DFT results

compound, symmetry, system, method, remark, result
IrAl intermetallic, "Pm-3m, No. 221", "randomly distributed Si_Al substitutional defects, 11.8 defects per 100 lattice sites, i.e. 24% of the Al sublattice, static lattice, directionally averaged", PBEsol + Kubo-Greenwood, "over 15% unsure, as the sampled cells differ; the extrapolation to zero broadening is over 20% unsure; may be somewhat high, as the method gives the perfect crystal a resistivity too; a cell changed shape, which a film might not allow", residual (zero-temperature) resistivity 8.1 μΩ·cm; ratio of residual resistivity ρ0 to defect content 0.69 μΩ cm per % of sites
clean Ta(110), -, "reaction InMe3 → InMe2* + Me* (dissociative adsorption), A = 1.23 nm² per surface cell", RPBE//r2SCAN+rVV10, not checked against measurements, "adsorption energy prior to reaction, negative for binding -0.92 eV; reaction energy from separated reactants to product -1.81 eV; best-site reaction energy, separated reactants to product (best of the sites found) -1.97 eV"
4H-SiC, P63mc, "C on Si's site next to Ti on Si's site, 4H polytype, charge 0, on the Si site with 4 C at 1.88 to 1.89 Å, atom: C with 4 C at 1.63 to 1.69 Å, part of the defect", HSE06 ΔSCF on r2SCAN geometries, such values missed their lab check, C 1s binding energy minus its site-averaged value in the defect-free lattice 3.44 eV
"Ge atom on the Ga site of a Ga dangling bond backed by three N, near the interface of SiO2 on the polar faces of GaN", -, "interface 1 (SiO2 on Ga-polar GaN(0001)), 0.6 Å into the GaN", TASK, one site in one model; the defect moves or rebonds away from this site; the same calculation in HSE06 missed its lab check, "Et − Ev (+2/+1), GaN 0.69 eV"
"HI* + * → H* + I* on Si-terminated CoSi2(111), with * a surface site", -, -, harmonic transition-state theory on rev-vdW-DF2, "this method missed its lab check on barriers; probably too high; no saddle, as the path falls straight to the products", "base-10 logarithm of the forward reaction rate constant in s⁻¹ at 200 °C 13.0; base-10 logarithm of the forward reaction rate constant in s⁻¹ at 300 °C 13.1; base-10 logarithm of the forward reaction rate constant in s⁻¹ at 400 °C 13.1; log₁₀(k_−1/s⁻¹), reverse step, per site with θ = 1 for each reacting adsorbate, T = 300 °C 1.3; log10 of the reaction probability per gas-surface collision at 300 °C -0.1"
amorphous oxide of In and Ga in the atomic ratio 1:2, -, "O atom (of a hydroxyl; neighbours Ga at 1.87 Å (which has 5 O), In at 2.18 Å (6 O); H at 0.984 Å; 0.98 Å from the defect) at interstitial H (charge +1; as a hydroxyl; nearest metals Ga at 2.5 Å, Ga at 2.6 Å, In at 2.7 Å, Ga at 2.7 Å and In at 2.9 Å), broadening = 1 eV, energy calibrated to expt. ZnO peak", r2SCAN with a full core hole, such values missed their lab check; a learned potential made the glass; includes a lasting rearrangement of the glass, O K-edge absorption onset at a cross section of 0.25 Mb 533.51 eV; spectral centroid Ec of the oxygen K-edge absorption in the range 528 to 548 eV 539.94 eV; O K-edge NEXAFS peak position (1st of 4) 534.6 eV; O K-edge absorption peak energy (2nd of 4 peaks) 536.6 eV; O K-edge XANES peak position (peak 3 of 4) 539.6 eV; energy position of peak 4 of 4 in the O K-edge X-ray absorption near-edge structure 543.7 eV
gas-phase conversion of MoOCl3 to MoO(OOH)Cl2 via protonolysis by H2O2 with release of HCl, -, -, collision-limit rate theory on ωB97M-V//ωB97X-D3(BJ), "this method missed its lab check on rates; no saddle was found, and the real rate may be far lower; a second search found a slower path, over a saddle", log10 of an upper limit on the rate constant (cm³ molecule⁻¹ s⁻¹) at 100 °C in the high-pressure limit -9.4; log10 of an upper limit on the rate constant (cm³ molecule⁻¹ s⁻¹) at 200 °C in the high-pressure limit -9.5; log10 of an upper limit on the rate constant (cm³ molecule⁻¹ s⁻¹) at 300 °C in the high-pressure limit -9.5; log10 of an upper limit on the rate constant (cm³ molecule⁻¹ s⁻¹) at 400 °C in the high-pressure limit -9.6
Mn occupying Al sites at the coincidence-lattice interface of IrAl(110) against Ta-terminated TaN(0001) (WC structure), -, "areal solute density 1/1.14 nm⁻², commensurate 9:16 surface cells, θ = 5.9°, ε(TaN) = -0.4%, -4.2%", r²SCAN, "not checked against measurements; an idealized interface, with no sites tried inside the TaN", energy of the solute at its most stable segregation site minus that on a substitutional site in bulk IrAl 0.15 eV
CuCl(110), -, "reaction Cu* + Cl* + dmpe(g) → Cu vacancy + CuCl(dmpe)(g) (dmpe = 1,2-bis(dimethylphosphino)ethane) at a top Cu atom (originally bonded to 3 Cl), 1.60 nm² cell", r2SCAN+rVV10, "not checked against measurements; the whole slab distorted, so it may not be the real surface", ΔE_rxn per atom removed (overall reaction) -0.04 eV
Sn substituting for Si at the (131) twin boundary in C54 TiSi2, -, "one solute atom per 0.73 nm², with a the shortest axis and c the longest", RPBE, not checked against measurements, energy of the solute at its most stable segregation site minus that on a substitutional site in bulk TiSi2 -0.13 eV
reaction Ir(acac)(CO)2* + H* → Ir(CO)2* + Hacac* on Ir(100), -, "Hacac: acetylacetone (enol), acac: acetylacetonate", RPBE//rev-vdW-DF2, "the saddle is only one stage's, and another may be higher; DFT didn't follow the whole path", activation energy relative to the separately adsorbed reactants 0.80 eV
vacant O site near the boundary between non-crystalline ZrO2 and non-crystalline SiO2, -, "4.7 Å into a-ZrO2 from interface 2, 2 Zr neighbors, EF = E_VBM(a-ZrO2), O2 molecule reference", r²SCAN, one site in one model; includes a wider rearrangement of the stack; not converged with the cell's size; an unsure charge correction; a lower structure may be missing; not checked against measurements, "formation energy, charge state +2 -0.84 eV"
zinc indium gallium oxide ZnInGaO4, "R3m, No. 160", "zinc-site gadolinium, single-mode RTA at T = 300 K, ordered approximant, net defect charge +1 e, 1×10²⁶ defects/m³, e-ph scattering omitted", r2SCAN + T-matrix and Boltzmann transport, "this method missed its lab check on dopants that give free carriers; the defect's scattering is probably a little low; the real, disordered material conducts heat much less well", 50% accumulation frequency of the lattice thermal conductivity 1.3 THz; phonon mean free path at 50% cumulative thermal conductivity 140 nm
amorphous oxide of In and Ga in the atomic ratio 2:1, -, H on metal at an O vacancy holding two H (charge +2), LAK on r2SCAN geometries, "such values missed their lab check, which had only other elements; a learned potential made the glass; some sites include a lasting rearrangement of the glass", "magnitude of the ²H NQCC C_Q, 8-site average 0.056 MHz; smallest ²H NMR quadrupolar coupling magnitude C_Q in a set of 8 sites 0.033 MHz; unsigned quadrupolar coupling C_Q of the ²H nucleus, greatest value among 8 sites 0.082 MHz; SD (1σ) of abs(C_Q) for ²H over 8 sites 0.019 MHz"
amorphous Al2O3 with 7.2 OH per nm², -, "O atom (in H2O; bonded to 2 H, and to Al of the surface; donating 2 H bonds to O) of reacted OH (turned into H2O (with H from the slab, on Al)), coverage 0.90 per nm²", PBEsol ΔSCF on r2SCAN+rVV10 geometries, "its lab check passed, but had no case like this; one small patch, and a learned potential made the glass; the surface is metastable, as it has a lower form; other products may be lower", BE(O 1s) relative to E_vac of the surface prior to adsorption (single-line experimental calibration) 537.86 eV; O 1s BE shift from the substrate signal 1.82 eV
"WO2Cl2 on tetragonal WSi2(112), Si-terminated, precovered with CH3 (4.8 nm⁻²)", -, in-plane cell area 1.24 nm², RPBE//rev-vdW-DF2, "the same calculation in rev-vdW-DF2 missed its lab check on clean surfaces; the surface itself rearranges; the layer rearranges into a higher form than its reference, and a lower one may exist; it may split as it lands", adsorption energy relative to that on the clean surface (positive = destabilized) 2.81 eV
amorphous oxide of In and Zn in the atomic ratio 1:1, -, "In atom (bonded to 6 O at 2.10 to 2.27 Å), quenched, defect-free, sample ID 5", r²SCAN, "such values missed their lab check, which had only other elements; a learned potential made the glass", ¹¹⁵In quadrupolar coupling constant C_Q -118 MHz; electric field gradient asymmetry parameter 0.53
amorphous oxide with a metal composition of In:Ga:Zn = 1:2:1, -, "O atom (bonded to 1 In, 1 Ga and 2 Zn at 1.86 to 2.34 Å), quenched, defect-free, sample ID 6", r²SCAN, such values missed their lab check; a learned potential made the glass, ¹⁷O quadrupolar coupling constant C_Q 2.30 MHz; electric field gradient asymmetry parameter 0.75
F adsorbed on Pd(111), -, "weakest-bound of 6 F_ads per cell (10.1 nm⁻²), lowest-energy site, the rest coadsorbed", rev-vdW-DF2, "metastable, as a structure with a displaced host atom lies lower", "F vib. freq. (fixed host, min. of 3 modes) 52 cm⁻¹; vibrational wavenumber of F in the frozen host (intermediate mode of three) 209 cm⁻¹; wavenumber ν̃ of the highest of three localised fluorine vibrations in a static lattice 341 cm⁻¹"
amorphous oxide of Ga and Zn in the atomic ratio 2:1, -, "Ga atom (neighbours O at 1.85 and 1.92 Å; H at 1.69 Å; nearest metal Zn at 3.21 Å; 1.69 Å from the defect) with the most spin in its sphere at an O vacancy holding one H (charge 0; as H on metal; the missing O was bonded to 2 Ga and 1 Zn; nearest metals Zn at 1.7 Å, Ga at 2.1 Å, Ga at 2.5 Å, Ga at 3.0 Å and Ga at 3.2 Å)", LAK on r2SCAN geometries, a learned potential made the glass; it may ionize in a larger cell; this form is never the stable one in HSE06, integrated s spin density within the atom's PAW sphere 0.153 electrons; p component of the local spin magnetization in the PAW sphere 0.100 electrons; net spin of d character in the atom's projector augmented-wave sphere 0.001 electrons
the gas-phase ligand exchange Ti(CH3)F3 + Al(CH3)3 → Ti(CH3)2F2 + Al(CH3)2F, -, -, PBE0-D3(BJ)//ωB97X-D3(BJ), not checked against measurements, enthalpy of reaction at 298 K 9.5 kJ mol⁻¹
first intermediate in the aqueous cleavage of the Si-As bond of SiH2(OH)-AsH2 (a cluster model of arsenic-doped silicon) by water (helped by NH3), -, "3 further explicit waters, etchant at 1 mol/L, associative path; at this point: adduct", B3LYP-D4/C-PCM, -, Si(central)–As(leaving) bond length 2.714 Å
"antipolar orthorhombic (Pbca) ZrO2 doped with 6.25 cat.% Lu, charge-compensated by oxygen vacancies on 1.56% of the O sites", -, "in-plane cell vectors of the polar phase's (111) plane scaled by +2% biaxial strain, own orientation of lowest energy, one special quasi-random Zr30Lu2O63 cell", DFT-LDA, not checked against measurements, theoretical Eg (counting any defect levels) 3.49 eV
near-interface O vacancy in HfO2/Si(001), -, "1.1 Å into the amorphous HfO2 from interface 1, the upper (001) face of Si against HfO2, total charge 0, reaction: the O vacancy + H2 → 2 H on its cations", HISS, "one path at one site in one model; the bonds that change differ from those named; an end point may not be fully relaxed; more than one step, with one saddle converged; not checked against measurements", "transition-state energy, ETS, with the bare neutral site and H2 in the gas phase as the energy zero 1.11 eV"